DFT results

r2SCAN run on La2LuGa4AlO12 (Ibca) finished: shear modulus = 82 GPa, Young's modulus = 211 GPa
r2SCAN run on K3La2V3O12 (C2/c) finished: shear modulus = 23 GPa, Young's modulus = 59 GPa
r2SCAN+rVV10 run on Rb2In6WMo23Se10S14 (Pm) finished: shear modulus = 23 GPa, Young's modulus = 59 GPa
r2SCAN run on Y2AuAlO5 (P-6m2) finished: shear modulus = 36 GPa, Young's modulus = 100 GPa
r2SCAN run on SrCa2B12O21 (Pmn21) finished: shear modulus = 126 GPa, Young's modulus = 295 GPa
r2SCAN run on CuNO3 (R-3c) finished: shear modulus = 21 GPa, Young's modulus = 58 GPa
r2SCAN+U run on ScTi3O8 (P-1) finished: shear modulus = 49 GPa, Young's modulus = 134 GPa
r2SCAN+rVV10 run on Y2Bi4O8Te (P4/mmm) finished: shear modulus = 32 GPa, Young's modulus = 83 GPa
r2SCAN+rVV10 run on LiY2AgTe4 (P2/m) finished: shear modulus = 23 GPa, Young's modulus = 58 GPa
r2SCAN run on Ta2NbW5Os (C2/m) finished: shear modulus = 127 GPa, Young's modulus = 331 GPa
r2SCAN run on Os2Al2Si (P4/nmm) finished: shear modulus = 144 GPa, Young's modulus = 359 GPa
r2SCAN run on Co2Ni (P-3m1) finished: shear modulus = 104 GPa, Young's modulus = 270 GPa
r2SCAN run on W2ReSi6 (Fmmm) finished: shear modulus = 180 GPa, Young's modulus = 430 GPa
r2SCAN run on ZnGa3ON3 (P1) finished: shear modulus = 91 GPa, Young's modulus = 235 GPa
r2SCAN run on Sc4NbC4Br (R-3m) finished: shear modulus = 96 GPa, Young's modulus = 235 GPa
r2SCAN run on Ir6ZnGa4Al (Immm) finished: shear modulus = 105 GPa, Young's modulus = 275 GPa
PBEsol run on Sc4Hf4SnC6 (P2/m) finished: shear modulus = 71 GPa, Young's modulus = 176 GPa
r2SCAN run on HfTiTc2 (Fm-3m) finished: shear modulus = 77 GPa, Young's modulus = 205 GPa
r2SCAN run on LaYAl2O6 (Pmn21) finished: shear modulus = 123 GPa, Young's modulus = 307 GPa
r2SCAN run on Sr8CrNb15O48 (P1) finished: shear modulus = 62 GPa, Young's modulus = 158 GPa
r2SCAN+rVV10 run on CaPbMgWO6 (P21) finished: shear modulus = 73 GPa, Young's modulus = 189 GPa
r2SCAN+rVV10 run on Sr3Au2Zn3 (Cmcm) finished: shear modulus = 16 GPa, Young's modulus = 41 GPa
r2SCAN run on BiScO4 (Pca21) finished: shear modulus = 60 GPa, Young's modulus = 158 GPa
r2SCAN run on TiMnCo2Sb2 (I-42d) finished: shear modulus = 69 GPa, Young's modulus = 175 GPa